DFT results

| crystal | case | theory | remark | result |
|---|---|---|---|---|
| otherwise H-covered Si(110) | reaction Si3H8(g) → SiH(SiH3)2* + H* (dissociative adsorption) at two top atoms that surface each other across a trough (bare Si and bare Si), 1.25 nm² cell | RPBE//r2SCAN+rVV10 | not checked against measurements | ΔE_ads before reaction (negative if bound) 0.40 eV; reaction energy with the separated reactants as the zero of energy, to the product -1.70 eV |
| α-cristobalite SiO2(101) with 4.9 Cl per nm² | etch step (*O)3SiCl + H2O(g) → (*O)3Si(OH) + HCl(g) (H2O replacing Cl), 1.63 nm² cell | ωB97M-V//r2SCAN+rVV10 with a CCSD(T) cluster correction | not checked against measurements | adsorption energy of the reactant in the initial state, negative when bound -0.27 eV; net reaction energy including product desorption, relative to the separated reactants -0.22 eV; ΔE_rxn (separated reactants → adsorbed products, before desorption) -0.45 eV; product desorption energy 0.23 eV |